orthorhombic InBPAs (#25)
functional: GGA-PBEsol
near-Fermi-level density of states (DOS, window half-width ≈ 0.2 eV): 0.235 states/eV per atom

orthorhombic AlB<sub>3</sub>P<sub>2</sub>As<sub>2</sub> (#35)
functional: GGA-PBEsol
average volume per atom: 14.7 Å^3/atom

chalcopyrite MgSnAs2 (I-42d)
functional: PBE0@PBE
computed electronic band gap: 1.76 eV

cubic Mn<sub>3</sub>Rh (#221)
functional: LDA+SOC
near-Fermi-level density of states (DOS, window half-width ≈ 0.2 eV): 1.514 states/eV per atom